Calculated properties

PdAg2 (I4/mmm), (001) surface, 11.8 Å film | SCAN+rVV10 | electron work function: 4.5 eV
monoclinic MgPd7Sb2As2 (C2/m), (100) facet, t_film = 8.1 Å | HSE06 | electron work function: 4.5 eV
CdS (P42/mnm), (110) surface, 7.5 Å film | r2SCAN | electron work function: 4.8 eV; vs experimental value: CdS (P63mc): work function 5.01 eV
orthorhombic PtSbSe (Pmn21), (010) facet, t_film = 10.3 Å | BEEF-vdW | electron work function: 4.5 eV
TaCu5, (101)-cut slab, approximately 10 Å in thickness, {301}-oriented with respect to the parent tetragonal axes | BEEF-vdW | electron work function: 4.7 eV
monoclinic Mg3Au2Zn4 (C2/m), (010) facet, t_film = 6.4 Å | HSE06 | electron work function: 4.0 eV
hexagonal UPt3, (0001) facet, t_film = 7.4 Å | PBEsol+SOC | electron work function: 4.5 eV
MgScPt (P-62m), (10-10) surface, 18.4 Å film | HSE06 | electron work function: 3.4 eV
D1a MoNi4, (101) facet, t_film = 11.9 Å | PBEsol | electron work function: 4.8 eV
orthorhombic Au2SnBi (Pmmn), (100) facet, t_film = 8.8 Å | v2-sregTM | electron work function: 4.4 eV
V5GaAl2, (100)-cut slab, ~9 Å thick ({110} of the parent tetragonal lattice), outermost Al replaced by In | SCAN+rVV10 | electron work function: 4.6 eV
tetragonal RhPd4Ni4 (I4/mmm), (110) facet, t_film = 22.4 Å | optPBE-vdW | electron work function: 5.2 eV
orthorhombic La2CoPtGe4 (Amm2), (110) facet, t_film = 4.6 Å | HSE12s | electron work function: 3.7 eV
tetragonal WCo2Al (P4/mmm), (110) facet, t_film = 5.7 Å | LDA | electron work function: 4.9 eV
CoSb2O3Br2, Pb incorporated on the Sb sublattice (Pb_Sb) in a sheet, 25% Pb-doped | r2SCAN (remark: not the ground state; doubtful) | electron work function: 5.8 eV
Na2PtS2 (Immm), (100) surface, 10.6 Å film | PBEsol | electron work function: 4.3 eV
rhombohedral SrMgNiGa (R3m), (11-20) facet, t_film = 8.5 Å | MS-PBEl | electron work function: 3.1 eV
tetragonal CuIn4 (P4/nbm), (001) facet, t_film = 17.3 Å | PBEsol | electron work function: 3.9 eV
tetragonal Ti6MoCu (I4/mmm), (100) facet, t_film = 8.6 Å | SOGGA | electron work function: 4.0 eV
monoclinic Pt5Ge2 (C2/c), (100) facet, t_film = 10.7 Å | HSE06 | electron work function: 5.0 eV
MnCo5Ga6 (Immm), (001) surface, 12.0 Å film | PBEsol | electron work function: 4.8 eV
orthorhombic Ni5Sn (Cmmm), (100) facet, t_film = 3.7 Å | r2SCAN (remark: doubtful) | electron work function: 4.7 eV
Y6P5As (C2/m), (010) surface, 17.9 Å film | GAM | electron work function: 3.8 eV
orthorhombic Hf2Zn3 (Cmcm), (001) facet, t_film = 8.4 Å | r2SCAN | electron work function: 4.4 eV